| Formula | Space group | System | Functional | Result |
|---|---|---|---|---|
| LiNbS3 | R3c | -3% biaxial strain in the (0001) plane | DFT-r2SCAN | lattice parameter a 6.110 angstrom; unit-cell edge length c 17.44 angstrom; theoretical density 3.464 g/cm³; average nearest-neighbor distance ⟨dNN⟩ 2.332 angstrom; distance from niobium to the closest atom in its first coordination shell 2.294 angstrom; distance from Nb to its farthest first-shell neighbor 2.294 angstrom |
| C1 O1 Sc2 | R-3m, no. 166 | under biaxial strain of -0.8% in the (0001) plane | DFT-r2SCAN | strain perpendicular to the (0001) plane 0.360 % |